free pair of neutral aluminum and barium atoms, lowest electronic state found, relative to the separated-atom limit by scalar-relativistic ωB97M-V (remark: not checked against measurements) -> interaction energy (1.2 Å apart) 72.50 eV, interaction energy (1.3 Å apart) 51.51 eV, interaction energy (1.4 Å apart) 36.32 eV, interaction energy (1.5 Å apart) 25.49 eV, interaction energy (1.6 Å apart) 17.89 eV, interaction energy (1.8 Å apart) 8.867 eV